PET-MAD-S 1.6 (machine-learned potential) run on trigonal Zr₄STe₇ (space group P3m1) (remark: doubtful: it includes the strain energy of another functional's geometry) finished: formation energy = -1.02 eV/atom
DFT-LDA run on cubic RhPSe (space group P2₁3) finished: formation energy = -0.74 eV/atom
rSCAN run on tetragonal AgNaPo (space group P4/nmm) finished: formation energy = -0.51 eV/atom
DFT (PBEsol) run on LaZnAl (space group Ima2) finished: formation energy = -0.41 eV/atom
r2SCAN+D4+SOC run on orthorhombic HgCd₂SeTe₂ (space group Imm2) finished: formation energy = -0.46 eV/atom
rev-vdW-DF2 run on monoclinic Mo₂WSSe₅ (space group Cm) finished: formation energy = -0.69 eV/atom
PET-OMat-S (machine-learned potential) run on rhombohedral Ga₃In₂As₃P₂ (space group R3m) finished: formation energy = -0.28 eV/atom
r2SCAN meta-GGA run on monoclinic Al₂Ga₂NP₃ (space group C2) finished: formation energy = -0.64 eV/atom
vdW-DF2 run on monoclinic PdB₂O₄ (space group C2/c) finished: formation energy = -1.88 eV/atom
HSE06 hybrid DFT run on monoclinic GaInAgMg (space group Cm) (remark: doubtful: it includes the strain energy of another functional's geometry) finished: formation energy = -0.08 eV/atom
DFT (PBEsol) run on tetragonal Ca₄AsSbO (space group I4mm) finished: formation energy = -1.72 eV/atom
r2SCAN meta-GGA run on orthorhombic ZrSi₂C₃ (space group Imm2) finished: formation energy = -0.18 eV/atom
MACE-MPA-0 (machine-learned potential) run on Ba3GeO (space group Imma) finished: formation energy = -1.34 eV/atom
DFT (PBEsol) run on cubic Ca₄O₃ (space group P4̄3m) finished: formation energy = -2.39 eV/atom
DFT-LDA run on monoclinic TlRbSb₂S₄ (space group C2) (remark: doubtful: it includes the strain energy of another functional's geometry) finished: formation energy = -0.55 eV/atom
r2SCAN+D3(BJ) run on hexagonal LuHAt₂ (space group P6₃/mmc) finished: formation energy = -1.26 eV/atom
DFT (PBEsol) run on TiTa2V3N6 (space group P3m1) finished: formation energy = -1.35 eV/atom
rVV10 run on triclinic Tl₄H₄TeSe₃ (space group P1) finished: formation energy = -0.04 eV/atom
BLYP run on rhombohedral RhLuF₆ (space group R3̄) finished: formation energy = -2.97 eV/atom
HSE06 hybrid DFT run on hexagonal SnTi₄CdC₂ (space group P6̄m2) (remark: doubtful: it includes the strain energy of another functional's geometry) finished: formation energy = -0.75 eV/atom
RPA@r2SCAN run on tetragonal CuPO₂ (space group I4̄2d) finished: formation energy = -0.34 eV/atom
HSE06 hybrid DFT run on Nb2VMn (space group Fm-3m) (remark: doubtful: a missing or small moment may come from starting with too little spin, or none) finished: formation energy = 0.38 eV/atom
DFT-LDA run on monoclinic Sn₂TeS₂ (space group C2/m) finished: formation energy = -0.37 eV/atom
DFT (PBEsol) run on Ca3AgSn2 (space group P4/mmm) finished: formation energy = -0.56 eV/atom